r2SCAN+D3(BJ)+SOC run on NaBa4CuC2O10 (I-42m), at 12 GPa finished: atomic volume = 12.8 Å³/atom
sX-LDA run on trigonal Be3Hg2ZnS6 (#156), ε_biax = -1.2% in the (0001) plane finished: atomic volume = 18.0 Å³/atom